crystal  symmetry  system  theory  remark  calculated band gap [eV]  experimental value
Ti₂Rh₃Co₃  P-4m2, #115  (001) plane strained biaxially by +1.5%  PBE  -  0.0  -
TaNb₃As₂P₂  Cm, #8  (001) plane strained biaxially by +2%  TPSS  -  0.0  -
BaPbHf₂O₆  P4/mmm, #123  -  LDA  -  3.3  -
AlMn  P4/mmm, #123  -  PBE  not the ground state  0.0  -
4H-SiC  -  uniaxially strained by -2.4% along [0001], zero transverse strain  GW (G0W0@PBEsol)  -  3.0  unstrained SiC (4H, P63mc): band gap 3.3 eV
Nb  -  (001) plane strained biaxially by +2%  r2SCAN  -  0.0  unstrained Nb (Im-3m): band gap 0 eV (a metal, no gap)
MnCl₂  C2/m, #12  -  PBE0  -  5.6  -
1T-HfSe₂  P-3m1, #164  -  HSE06  -  1.0  band gap 1.1 eV
PbTiS₃  Pm-3m, #221  external pressure of 6 GPa  revPBE  -  0.0  -
HfZrGe2O8  Pmmm  -  r²SCAN0  -  3.7  -
InI  -  freestanding sheet, uniaxially strained in-plane by +0.5%, normal to a shortest lattice vector  GLLB-SC  -  3.5  -
Rb₂ScAgBr₆  Fm-3m, #225  biaxially strained by +4.5% in the (111) plane, cell otherwise fixed  HSE06  -  4.1  -
Sn₂CO₂  -  freestanding sheet  HSE06@PBE  -  2.1  -
RbKAs2F12  P-1  +1.6% biaxial strain in the (001) plane  HSE06@PBE  -  7.8  -
alpha-Pt₂Si  -  -  LDA  -  0.0  -
matlockite-type SrFCl  P4/nmm, #129  (001) plane strained biaxially by +2.4%  HSE06@PBE  -  7.4  -